Mo2NbTiN4 (Cm) by MACE-MPA-0 (machine-learned potential) -> shear modulus (VRH average) 84.90 GPa, VRH Young's modulus 231.8 GPa, Poisson's ratio from the Hill-averaged bulk and shear moduli 0.365, speed of sound (longitudinal, polycrystalline) 7.198 km/s, isotropic aggregate VS 3.319 km/s, Debye temperature ΘD from the average sound velocity 508.9 K
SnSi3 (P3m1) by PET-MAD-S 1.6 (machine-learned potential) -> shear modulus (VRH average) 40.72 GPa, VRH Young's modulus 102.7 GPa, C11 127.0 GPa, C12 47.47 GPa, C13 32.86 GPa, C33 165.8 GPa
half-Heusler HfPtGe (F-43m) by PET-MAD-S 1.6 (machine-learned potential) -> shear modulus (VRH average) 54.25 GPa, VRH Young's modulus 145.7 GPa, C11 202.0 GPa, C12 130.3 GPa, C44 71.65 GPa, Poisson's ratio from the Hill-averaged bulk and shear moduli 0.343
BiGaSr2O6 (Fm-3m), cell parameters taken from Sr2GaTaO6 by GGA-PBEsol (remark: doubtful) -> shear modulus (VRH average) 98.33 GPa, VRH Young's modulus 250.3 GPa, C11 337.2 GPa, C12 106.7 GPa, C44 88.41 GPa, Poisson's ratio from the Hill-averaged bulk and shear moduli 0.273
GaAlSb2 (P-4m2), on the lattice of GaAlBi2 by GGA-PBE (remark: doubtful) -> shear modulus (VRH average) 22.24 GPa, VRH Young's modulus 52.69 GPa, C11 61.45 GPa, C12 5.36 GPa, C13 16.75 GPa, C33 50.03 GPa
Ga4AlIn3As8 (R3m) by DFT-LDA (remark: doubtful: the k-mesh, or the interpolation on it, may be too coarse) -> shear modulus (VRH average) 31.70 GPa, VRH Young's modulus 81.42 GPa, C11 110.3 GPa, C12 43.95 GPa, C13 36.90 GPa, C33 110.5 GPa
Cu2TiHfGe2 (Cmmm) by PET-MAD-S 1.6 (machine-learned potential) -> shear modulus (VRH average) 70.46 GPa, VRH Young's modulus 179.9 GPa, highest phonon frequency at q = 0 for the cell used in the calculation 266.4 cm⁻¹, relative energy vs. I4mm ordering 0.659 meV atom⁻¹
ZnCd2Te3 (Imm2) by DFT-LDA -> shear modulus (VRH average) 18.19 GPa, VRH Young's modulus 48.47 GPa, Poisson's ratio from the Hill-averaged bulk and shear moduli 0.332, speed of sound (longitudinal, polycrystalline) 3.491 km/s, isotropic aggregate VS 1.749 km/s
MgCo4O5 (I-4m2) by PET-OMat-S (machine-learned potential) -> shear modulus (VRH average) 36.24 GPa, VRH Young's modulus 98.97 GPa, C11 188.2 GPa, C12 69.16 GPa, C13 111.8 GPa, C33 141.3 GPa
Pt2NbSi3 (Pmc21) by PET-OMat-S (machine-learned potential) -> shear modulus (VRH average) 77.21 GPa, VRH Young's modulus 200.2 GPa, Poisson's ratio from the Hill-averaged bulk and shear moduli 0.297, speed of sound (longitudinal, polycrystalline) 5.150 km/s, isotropic aggregate VS 2.769 km/s, Debye temperature ΘD from the average sound velocity 368.4 K
WZrO4 (Pc) by PET-OMat-S (machine-learned potential) -> shear modulus (VRH average) 94.41 GPa, VRH Young's modulus 246.9 GPa, Poisson's ratio from the Hill-averaged bulk and shear moduli 0.308, speed of sound (longitudinal, polycrystalline) 6.548 km/s, isotropic aggregate VS 3.451 km/s, Debye temperature ΘD from the average sound velocity 504.0 K
TiTa5C3Si3 (Cm) by PET-OMAD-S (machine-learned potential) -> shear modulus (VRH average) 72.24 GPa, VRH Young's modulus 193.3 GPa
Hf4VC5 (I4/mmm) by MACE-MPA-0 (machine-learned potential) -> shear modulus (VRH average) 182.6 GPa, VRH Young's modulus 446.0 GPa, C11 520.6 GPa, C12 153.7 GPa, C13 121.1 GPa, C33 567.6 GPa
zinc-blende ZnS by MACE-MPA-0 (machine-learned potential) -> shear modulus (VRH average) 31.00 GPa, VRH Young's modulus 81.16 GPa, energy relative to the P63mc (form 1) phase -2.06 meV atom⁻¹; vs experiment: shear modulus = 32.3 GPa (sphalerite, isotropic polycrystal average), Young's modulus = 75 GPa (zincblende)
cubic LaAlO3 (Pm-3m) by SevenNet-l3i5 (machine-learned potential) -> shear modulus (VRH average) 113.3 GPa, VRH Young's modulus 285.1 GPa, C11 306.2 GPa, C12 141.5 GPa, C44 140.4 GPa, Poisson's ratio from the Hill-averaged bulk and shear moduli 0.258
Ga2InScO6 (Cm) by MACE-MPA-0 (machine-learned potential) -> shear modulus (VRH average) 34.97 GPa, VRH Young's modulus 95.54 GPa, Poisson's ratio from the Hill-averaged bulk and shear moduli 0.366, speed of sound (longitudinal, polycrystalline) 5.617 km/s, isotropic aggregate VS 2.583 km/s, Debye temperature ΘD from the average sound velocity 373.1 K